Q: What does r²SCAN give for the (11-20) surface of BaHg5 in P6/mmm?
A: The E_surf is 0.28 J m⁻².

Task: estimate the GGA-PBEsol result for KZr11N12 (potassium zirconium nitride) in P-3m1, trigonal.
Answer: bulk resistivity at room temperature 31.7 μΩ-cm